| crystal | method | remark | result |
|---|---|---|---|
| P-4m2 CdZnTe2(100) [zincblende (110)] on P213 FeSi(100), fit 4 | r²SCAN+rVV10 | - | work of separation W_sep 1.15 J/m2; shortest film–substrate distance 2.43 Å; interface dipole Δ 0.127 eV |
| α-SnWO4(010)/trigonal Se(10-10), fit 2 | r²SCAN+rVV10 | - | work of separation W_sep 0.249 J/m2; shortest film–substrate distance 3.19 Å; interface dipole Δ 0.0953 eV |
| α-Al(100)/cubic CoO(100) | r²SCAN+rVV10 | this method failed a lab check: work of separation | work of separation W_sep 1.40 J/m2 |
| CsCl-type TmTl(110)/hexagonal PtSn(10-11) | r²SCAN+rVV10 | - | work of separation W_sep 2.71 J/m2; shortest film–substrate distance 2.65 Å; contact potential difference (CPD) -1.03 eV |
| L10 NbIr(110)/cubic ZnSe2(100) | r²SCAN+rVV10 | this method failed a lab check: work of separation | work of separation W_sep 3.13 J/m2 |
| trigonal SrMg2Sb2(0001)/rhombohedral Bi2Se3(0001), fit 2 | r²SCAN+rVV10 | - | work of separation W_sep 0.409 J/m2; shortest film–substrate distance 2.70 Å; interface dipole Δ -0.569 eV |
| Ia-3 Lu2O3(110) on F-43m CdSe(110) | r²SCAN+rVV10 | - | work of separation W_sep 0.677 J/m2; shortest film–substrate distance 2.22 Å; interface dipole Δ -1.42 eV |
| wurtzite-stannite Cu2ZnSiS4(010)/orthorhombic PbZrO3(011) | r²SCAN+rVV10 | - | work of separation W_sep 0.562 J/m2; shortest film–substrate distance 1.98 Å; interface dipole Δ 0.403 eV |
| hexagonal WC(10-10)/orthorhombic LiC(101), fit 3 | r²SCAN+rVV10 | this method failed a lab check: work of separation | work of separation W_sep 0.391 J/m2 |
| Cmcm Y3Ge4(001) on Im-3m W(110), fit 2 | r²SCAN+rVV10 | - | work of separation W_sep 3.41 J/m2; shortest film–substrate distance 2.51 Å; contact potential difference (CPD) -0.598 eV |
| Fm-3m CaF2(110) on Pnma MoO3(100) | r²SCAN+rVV10 | - | work of separation W_sep 0.316 J/m2; shortest film–substrate distance 2.56 Å; interface dipole Δ 0.254 eV |
| cubic ZnSe(110)/tetragonal ZnSnP2(110) | r²SCAN+rVV10 | - | work of separation W_sep 1.44 J/m2; shortest film–substrate distance 2.31 Å; interface dipole Δ 0.00602 eV |